{"formula": "diamond cubic Si", "case": "Pt_Si-H_i complex, charge 0, spin 1/2, about Cs symmetry, nucleus: Si with 3 Si at 2.35 to 2.37 Å and 1 Pt at 2.38 Å, 2.38 Å from the atom with the most spin", "xc": "HSE", "remark": "the isotropic part lacks core polarization", "isotropic ²⁹Si hyperfine coupling a [MHz]": 18.9, "axial ²⁹Si hyperfine coupling b (A∥ = a + 2b) [MHz]": -0.41}
{"formula": "4H-SiC", "case": "Al_Si-H_i complex, 4H polytype, charge -1, spin 1/2, on the quasi-cubic site of Si, about Cs symmetry, nucleus: Si with 4 C at 1.87 to 1.91 Å and 1 H at 1.94 Å, 1.94 Å from the atom with the most spin, mean of 2 alike", "xc": "r2SCAN on HSE06 geometries", "remark": "this charge is never the stable one; the isotropic part lacks core polarization", "isotropic ²⁹Si hyperfine coupling a [MHz]": -31.5, "axial ²⁹Si hyperfine coupling b (A∥ = a + 2b) [MHz]": 0.88}
{"formula": "alpha-quartz SiO2", "sg": "P3221", "case": "F_O-V_O complex, charge 0, spin 1/2, about C1 symmetry, nucleus: Si with 2 O at 1.65 Å and 1 Si at 2.40 Å, part of the defect and with the most spin", "xc": "r2SCAN on HSE06 geometries", "remark": "the isotropic part lacks core polarization", "isotropic ²⁹Si hyperfine coupling a [MHz]": -641, "axial ²⁹Si hyperfine coupling b (A∥ = a + 2b) [MHz]": -67.4}
{"formula": "β-Si3N4", "sg": "P63/m", "case": "Ta on Si's site, charge 0, spin 1/2, about Cs symmetry, nucleus: Si with 4 N at 1.69 to 1.77 Å, 2.97 Å from the atom with the most spin", "xc": "DD-PBE0 on HSE06 geometries", "remark": "the isotropic part lacks core polarization", "isotropic ²⁹Si hyperfine coupling a [MHz]": -44.4, "axial ²⁹Si hyperfine coupling b (A∥ = a + 2b) [MHz]": -1.33}